With PBE0-D3(BJ) on r2SCAN+rVV10 geometries, we obtain for one triplet O2 molecule in amorphous SiN:H network in which H makes up 20% of the atoms (Si44N62H26 cell) (most stable location in one simulation box, center-to-nearest-atom distance in undisturbed glass: 2.13 Å, shortest contact: O···H 2.15 Å) (remark: not checked against measurements; the glass is a bond-switching model; the search can miss sites where the gas takes an electron or reacts) a solution energy (from the free gas, negative if bound) of 0.26 eV.

With PBEsol on r2SCAN geometries, we obtain for an extra Cu atom in amorphous Ti38B25N37 (relaxed from the largest voids, mean over sites) (remark: not checked against measurements; a learned potential made the glass; the glass settled further at some sites) a solution energy (against bulk Cu) of 0.69 eV.

With optB86b-vdW on r2SCAN geometries, we obtain for substitutional Ag on the Si site (Ag_{Si}) in nickel monosilicide (No. 62) (rich limits from the elemental reference phases or the onset of spontaneous vacancy formation, neglecting secondary compound phases) (remark: not checked against measurements) a solution energy (Ni-rich, Ag from bulk Ag) of 0.70 eV and a solution energy (Si-rich, Ag from bulk Ag) of 1.68 eV.

With r2SCAN+rVV10 on rescaled r2SCAN geometries, we obtain for Cl trapped at a vacancy of Ru in RuSi (Pm-3m) (Cl next to 6 Si and 2 Ru, including the vacancy's formation, Cl taken from Cl2 gas, removed Ru referred to the pure element) (remark: not checked against measurements) a solution energy (without zero-point energy) of 6.24 eV and a solution energy (with zero-point energy from r2SCAN) of 6.26 eV.